Calculated properties

formula & space group & system & functional & remark & result \\
\hline
Sn3Ge9Si2 & P1 & neutral Si-on-Sn antisite (site 1 of 3), 28-atom cell, from the pure elements & r2SCAN+SOC & doubtful: it includes the strain energy of another functional's geometry & defect formation energy 0.00 eV \\
In$_2$Ga$_2$N$_3$As & Cm & neutral antisite As on the Ga sublattice ($\mathrm{As_{Ga}}$) (site 1 of 2), 32-atom cell & HSE12s & - & density of states within about 0.4 eV of the Fermi level 0.082 states/eV per atom \\